Calculated properties

Calculations on Ir2Ti6TaHf3 in R3m with r2SCAN+rVV10 (remark: doubtful: it includes the strain energy of another functional's geometry) yield an energy of mixing from Ta2Ti3Ir and Hf2Ti3Ir in the R-3m structure of 0.623 meV/atom.